First-principles data

HfTiGa2As2 (space group C2), (100) surface, 4.4 Å film by GGA-PBEsol => electron work function 4.25 eV
Mo1 O1 S1 (space group P4/nmm), nanosheet, 2 monolayers by LDA => electron work function 5.43 eV
diiron silicide (space group P$\bar{3}$m1), (10$\bar{1}$0) facet, 6.8 Å slab by GGA-PBE => electron work function 4.61 eV
L12 Ni$_3$Fe (space group Pm$\bar{3}$m), (111) facet, 6.0 Å slab by GGA-PBEsol => electron work function 5.18 eV
Cu3Au-type MnZn$_3$, (111) facet, 8.8 Å slab by LDA (remark: not the ground state) => electron work function 4.53 eV
S1 Sn1 Te1, nanosheet by GGA-PBEsol (remark: doubtful) => electron work function 5.54 eV
C1 Te2 Ti2 (space group I4/mmm), nanosheet, 2 monolayers by LDA => electron work function 4.77 eV
L12 Fe$_3$Ge, (111) facet, 4.2 Å slab by LDA => electron work function 4.59 eV
Al2 Au1 Co1 Tl2 (space group R$\bar{3}$m), (11$\bar{2}$0) facet, 8.4 Å slab by GGA-PBE => electron work function 4.26 eV
RuAl, (110) film, about 12 Å thick, with Zr for the outermost Al by rev-vdW-DF2 => electron work function 4.55 eV
Ag2 In3 (space group P$\bar{3}$m1), (10$\bar{1}$0) facet, 4.1 Å slab by PW91 => electron work function 3.63 eV
rock salt lanthanum monotelluride (space group Fm$\bar{3}$m), (001) facet, 13.0 Å slab by RPBE => electron work function 2.91 eV